First-principles data

Task: estimate the r²SCAN+rVV10 shifted to the HSE06 gap result for CaRe₃(OH)₃S₄·3H₂O [P3̄].
Answer: refractive index at long wavelengths 2.39, electronic permittivity 5.70, refractive index at 589 nm 2.52, birefringence at long wavelengths 0.039, birefringence at 589 nm 0.053 and Abbe number 13

Task: estimate the r²SCAN shifted to the HSE06 gap result for Cs2Ga2Sb2O7 [P-3m1].
Answer: refractive index at long wavelengths 1.79, electronic permittivity 3.19, refractive index at 589 nm 1.83, birefringence at long wavelengths 0.051, birefringence at 589 nm 0.062 and Abbe number 27

Q: What does r²SCAN+rVV10 shifted to the HSE06 gap give for Ca₅TeSe₄ [I4/m]?
A: The refractive index at long wavelengths is 2.29, the electronic permittivity is 5.23, the refractive index at 589 nm is 2.41, the birefringence at long wavelengths is 0.000, the birefringence at 589 nm is 0.000 and the Abbe number is 14.

Q: What does r²SCAN shifted to the HSE06 gap give for Cs₄Hg₃F₁₀ [I4/mmm]?
A: The refractive index at long wavelengths is 1.64, the electronic permittivity is 2.69, the refractive index at 589 nm is 1.66, the birefringence at long wavelengths is 0.002, the birefringence at 589 nm is 0.001 and the Abbe number is 36.

Q: What does r²SCAN shifted to the HSE06 gap give for ZnPuF5 [C2/c]?
A: The refractive index at long wavelengths is 1.50, the electronic permittivity is 2.25, the refractive index at 589 nm is 1.51, the birefringence at long wavelengths is 0.028, the birefringence at 589 nm is 0.030 and the Abbe number is 75.

Q: What does r²SCAN+U shifted to the HSE06 gap give for PbMoP2O8 [C2/c]?
A: The refractive index at long wavelengths is 2.13, the electronic permittivity is 4.52, the refractive index at 589 nm is 2.49, the birefringence at long wavelengths is 0.707, the birefringence at 589 nm is 1.605 and the onset of direct absorption at 1 per μm is 1.89 eV.

Q: What does r²SCAN+rVV10 shifted to the HSE06 gap give for Na₂SrPbCl₆ [R3]?
A: The refractive index at long wavelengths is 1.75, the electronic permittivity is 3.06, the refractive index at 589 nm is 1.78, the birefringence at long wavelengths is 0.020, the birefringence at 589 nm is 0.022 and the Abbe number is 30.

Task: estimate the r²SCAN+rVV10 shifted to the HSE06 gap result for K₃SbTe₃ [P2₁3].
Answer: refractive index at long wavelengths 2.33, electronic permittivity 5.45, refractive index at 589 nm 2.68, onset of direct absorption at 1 per μm 2.41 eV, calculated onset above band gap 0.01 eV and onset of direct absorption at 10 per μm 2.48 eV

Task: estimate the r²SCAN shifted to the HSE06 gap result for BaB2S4 [Cc].
Answer: refractive index at long wavelengths 2.17, electronic permittivity 4.71, refractive index at 589 nm 2.25, birefringence at long wavelengths 0.110, birefringence at 589 nm 0.120 and Abbe number 20

Task: estimate the r²SCAN+rVV10 shifted to the HSE06 gap result for CsRbEu₂Sb₂ [P4mm].
Answer: refractive index at long wavelengths 2.47, electronic permittivity 6.10, refractive index at 589 nm 2.32, birefringence at long wavelengths 0.119, birefringence at 589 nm 0.153 and onset of direct absorption at 1 per μm 1.52 eV

Q: What does r²SCAN+rVV10 shifted to the HSE06 gap give for C₁₇H₁₈OS₂ [Iba2]?
A: The refractive index at long wavelengths is 1.76, the electronic permittivity is 3.08, the refractive index at 589 nm is 1.79, the birefringence at long wavelengths is 0.089, the birefringence at 589 nm is 0.098 and the Abbe number is 28.

Q: What does r²SCAN shifted to the HSE06 gap give for Al₂WO₆ [P3̄1m]?
A: The refractive index at long wavelengths is 2.20, the electronic permittivity is 4.86, the refractive index at 589 nm is 2.29, the birefringence at long wavelengths is 0.102, the birefringence at 589 nm is 0.137 and the Abbe number is 18.

Task: estimate the r²SCAN shifted to the HSE06 gap result for LiCd₄Ge₅O₁₄(OH) [P1̄].
Answer: refractive index at long wavelengths 1.80, electronic permittivity 3.24, refractive index at 589 nm 1.83, birefringence at long wavelengths 0.024, birefringence at 589 nm 0.024 and Abbe number 36

Q: What does r²SCAN+rVV10 shifted to the HSE06 gap give for SiAs₄Te₇ [P3̄m1]?
A: The refractive index at long wavelengths is 8.69, the electronic permittivity is 75.6, the refractive index at 589 nm is 4.91, the birefringence at long wavelengths is 1.157, the birefringence at 589 nm is 1.013 and the onset of direct absorption at 1 per μm is 0.37 eV.

Q: What does r²SCAN+rVV10 shifted to the HSE06 gap give for SrSmCuSe₃ [Cmcm]?
A: The refractive index at long wavelengths is 2.60, the electronic permittivity is 6.75, the refractive index at 589 nm is 2.84, the birefringence at long wavelengths is 0.081, the birefringence at 589 nm is 0.101 and the onset of direct absorption at 1 per μm is 2.42 eV.

Task: estimate the r²SCAN shifted to the HSE06 gap result for Sr2LaF7 [R3m].
Answer: refractive index at long wavelengths 1.51, electronic permittivity 2.28, refractive index at 589 nm 1.52, birefringence at long wavelengths 0.015, birefringence at 589 nm 0.016 and Abbe number 100